We ran DFT-HSE06 on a neutral niobium vacancy in tetragonal Rb$_2$NbSeCl$_5$ [I4mm, no. 107] (36-atom cell, from the pure elements) (remark: doubtful: it includes the strain energy of another functional's geometry) and found that its energy of formation is 5.64 eV.